DFT results

r²SCAN+rVV10 predicts that CrGaS3 in P31c, No. 159 has a V/N of 19.9 A^3/atom.
r²SCAN+U gives KCu2ScAl2Si2O12 in P-1 a V/N of 12.5 A^3/atom.
r2SCAN predicts that Pt9ZnAl17 in I-4m2 has a V/N of 17.1 A^3/atom.
r2SCAN gives Ga3Sc6Au2AgO15 in Cmc2_1, No. 36 a V/N of 12.3 A^3/atom.
r2SCAN predicts that Y2CaSb2Te in Immm, No. 71 has a V/N of 30.9 A^3/atom.
r2SCAN predicts that ZnIrNbMg in F-43m, No. 216 has a V/N of 15.3 A^3/atom.
r²SCAN+rVV10 predicts that ThSrSbS in P4/nmm, No. 129 has a V/N of 30.0 A^3/atom.
r2SCAN predicts that Ni4MgAc in F-43m, No. 216 has a V/N of 15.5 A^3/atom.